Simulation summary

3C-SiC, Zn-on-Si substitution (Zn_Si), spin-3/2 defect in the +1 charge state, nearly tetrahedral (Td) symmetry, 3C host
functional: hybrid DFT (HSE06)
remark: such values missed their lab check; not corrected for spin contamination; values under 150 MHz may be the supercell's
spin-spin dipolar zero-field splitting parameter D: 0.00 MHz
spin-spin ZFS parameter abs(ESS): 0.00 MHz